Computed values

With DFT-PBEsol, we obtain for Cs2AgTlCl4F2 in I4/mmm (remark: doubtful: the cell and its end members may not have kept one structure) an enthalpy of mixing ΔH_mix from the Fm-3m end members Cs2AgTlF6 and Cs2AgTlCl6 of 21.95 meV/atom.